Calculated properties

[r2SCAN meta-GGA] TiPt5 (Cmmm), on the lattice of TiRu5: average nearest-neighbor distance = 2.666 Å, average Pt-site bond length (12 nearest neighbors) = 2.710 Å
[r2SCAN meta-GGA] CdVPd2 (P4/mmm), on the lattice of MgVPd2: average nearest-neighbor distance = 2.677 Å, average Cd-site bond length (12 nearest neighbors) = 2.820 Å
[r2SCAN meta-GGA] ordered Sc0.5Ga0.5N (R-3m), +2.4% uniaxial strain along [11-20], other dimensions held: average nearest-neighbor distance = 2.167 Å, minimum first-shell distance around Ga = 2.147 Å, longest Ga bond length in the first coordination shell = 2.189 Å
[r2SCAN meta-GGA] ordered Hf0.5Zr0.5O2 (Pc), +1% biaxial strain in the (001) plane, other dimensions held: average nearest-neighbor distance = 2.075 Å, minimum first-shell distance around Zr = 2.045 Å, longest Zr bond length in the first coordination shell = 2.298 Å
[HSE06 hybrid DFT] ordered Cs0.5Rb1.5Se (P-4m2), on the lattice of CsRb3S2: average nearest-neighbor distance = 3.404 Å, average Se-site bond length (8 nearest neighbors) = 3.416 Å
[HSE06 hybrid DFT] Pb3MoO6 (R-3), on the lattice of Ca3MoO6: average nearest-neighbor distance = 2.015 Å, average Pb-site bond length (6 nearest neighbors) = 2.469 Å
[r2SCAN meta-GGA] MgZn2As2 (P-3m1), on the lattice of MgZn2P2: average nearest-neighbor distance = 2.500 Å, average As-site bond length (7 nearest neighbors) = 2.577 Å
[r2SCAN+D3(BJ)] 1T-TiSe2 (P-3m1), +2.4% uniaxial strain along [1-100], other dimensions held: average nearest-neighbor distance = 2.550 Å, minimum first-shell distance around Ti = 2.550 Å, longest Ti bond length in the first coordination shell = 2.568 Å